[r²SCAN+rVV10] amorphous-phase WO3, reaction W-O + HCl → W-Cl + H-O of one molecule with one W-O bond, chosen W–O bond of 1.69 Å (attacked W: 5 O neighbours, leaving O: 1 W neighbours) (remark: barely checked against measurements; a learned potential made the glass; its cells are open ones, with large voids; probably about 0.2 eV too low, to judge by coupled cluster on molecules; the search is unsure in glasses with a metal; the attacked bond doesn't fully break): energy of the activated complex relative to the free gas and the bare glass = 0.52 eV, activation energy relative to the molecule's lowest-energy state next to the bond = 0.50 eV
[r²SCAN+rVV10] p-OSG (SiCOH) with 2 CH3 per 3 Si (cell composition Si27C18O45H54), reaction Si-CH3 + HBr → Si-Br + CH4 of one molecule with one Si-CH3 bond, at a typical Si–C linkage of 1.84 Å, target Si bonded to 3 O and 1 C, leaving C to 3 H and 1 Si, with Si–C–X angles of 110°, 111° and 112° (remark: barely checked against measurements; the glass is a bond-switching model; probably about 0.2 eV too low, to judge by coupled cluster on molecules): energy of the activated complex relative to the free gas and the bare glass = 1.44 eV, activation energy relative to the molecule's lowest-energy state next to the bond = 1.82 eV
[rev-vdW-DF2 on r²SCAN+rVV10 geometries] organosilicate glass (SiCOH) with 25% of its bridges as Si-CH2-Si (Si32C16O48H32 model), reaction Si-C + H2S → Si-SH + H-C of one molecule with one Si-C bond, at a typical Si–C linkage of 1.85 Å, target Si bonded to 2 O and 2 C, leaving C to 2 H and 2 Si, with Si–C–X angles of 110°, 110° and 111° (remark: barely checked against measurements; the glass is a bond-switching model; probably about 0.2 eV too low, to judge by coupled cluster on molecules): energy of the activated complex relative to the free gas and the bare glass = 2.23 eV, activation energy relative to the molecule's lowest-energy state next to the bond = 2.80 eV
[PBE0-D3(BJ) on r²SCAN+rVV10 geometries] borophosphosilicate glass with three B and two P to 14 Si (modelled as Si28B6P4O75), reaction Si-O + CH3OH → Si-OCH3 + H-O of one molecule with one Si-O bond, mean over 3 typical bonds (remark: barely checked against measurements; the glass is a bond-switching model; probably about 0.2 eV too low, to judge by coupled cluster on molecules; at some sites a higher saddle may lie on the way): energy of the activated complex relative to the free gas and the bare glass = 1.76 eV, activation energy relative to the molecule's lowest-energy state next to the bond = 1.57 eV
[r²SCAN+rVV10] amorphous-phase TiO2, reaction Ti-O + H2S → Ti-SH + H-O of one molecule with one Ti-O bond, one bond selected for low TS and product energies, r = 2.08 Å, CN(attacked Ti) = 5 O, CN(leaving O) = 2 Ti, angle at the leaving atom 143° (remark: barely checked against measurements; a learned potential made the glass; other bonds change too; probably about 0.2 eV too low, to judge by coupled cluster on molecules; the search is unsure in glasses with a metal; the attacked bond doesn't fully break; includes a lasting rearrangement of the glass): energy of the activated complex relative to the free gas and the bare glass = 0.73 eV
[PBE0-D3(BJ) on r²SCAN+rVV10 geometries] amorphous-phase GeSe, reaction Ge-Se + NH3 → Ge-NH2 + H-Se of one molecule with one Ge-Se bond, at a typical bond of length 2.4 Å, where the Ge under attack has 2 Se and 2 Ge neighbors and the departing Se has 2 Ge, at 94° to the bond (remark: barely checked against measurements; a learned potential made the glass; other bonds change too; probably about 0.2 eV too low, to judge by coupled cluster on molecules; a higher saddle may lie on the way): energy of the activated complex relative to the free gas and the bare glass = 1.72 eV, activation energy relative to the molecule's lowest-energy state next to the bond = 1.63 eV
[r²SCAN on r²SCAN+rVV10 geometries] amorphous CaMgSi2O6, reaction Si-O + HF → Si-F + H-O of one molecule with one Si-O bond, mean over 2 typical bonds (remark: barely checked against measurements; a learned potential made the glass; probably about 0.2 eV too low, to judge by coupled cluster on molecules; the search is unsure in glasses with a metal; many such bonds gave no path; the molecule may have easier ways to react): energy of the activated complex relative to the free gas and the bare glass = 0.89 eV
[r²SCAN+rVV10] bare Ru(10-10), etch step SF6(g) → 2 F (each on 2 Ru) + SF4 (on 1 Ru), where the SF4 is held only through its F, with no bond from its S to the surface (SF6 breaking its S-F bond), 0.92 nm² cell (remark: not checked against measurements; r2SCAN+rVV10's magnetism here may be an artefact): ΔETS (relative to the separated reactants) = -0.20 eV, transition-state energy relative to the final state, ETS − EFS = 3.08 eV